Computed values

When tetragonal Ba4MgAgSi2 [No. 140] is calculated with DFT (r2SCAN), the relative excess of the density of states just below the Fermi level over that just above is -31 % and the lesser of the two DOS values on either side of the Fermi level is 0.39 per eV per atom. We ran DFT (r2SCAN) on Mn4Co4Ge7 [I4/mmm] and found that its density ρ is 7.82 g/cm³, its atomization energy per atom is 4.02 eV per atom and its DOS at the Fermi level is 0.385 per eV per atom. We ran r2SCAN+rVV10 on a (101)-oriented surface of tetragonal TeO2 [No. 122] and found that its γ_surf is 0.5 J/m2. When tetragonal Ga2RuO6 [No. 136] is calculated with r2SCAN+rVV10 (remark: the magnetic order is undecided), the magnetization M is 0.2 μB/atom.